Computed values

formula, space group, system, method, remark, result, measured
Cu3YBa2O7, "Pmmm, orthorhombic", -, RPBE, without LO-TO splitting, maximum zone-center phonon frequency (no LO-TO splitting) 535 cm^-1, -
SnAu2K2S4, "P-1, triclinic", cell and ions relaxed in r2SCAN+rVV10, "r2SCAN+rVV10 with independent particles and HSE06's gap, where absorption reaches 1 per μm", "by direct transitions alone, 0.47 eV above the indirect gap", calculated optical bandgap 3.14 eV, band gap 2.75 eV (triclinic)
α-Sn2Hg3K2S8, -, cell and ions relaxed in r2SCAN+rVV10, "G0W0 and the Bethe-Salpeter equation, for the lowest exciton, which may be dark or indirect", "estimated for the indirect exciton, with the direct one at 2.94 eV", calculated optical bandgap 2.23 eV, "band gap 2.4 eV (α, orthorhombic)"
CrOCl, "Pmmn, orthorhombic", -, HSE, -, magnetization M 1.0 μB/atom, -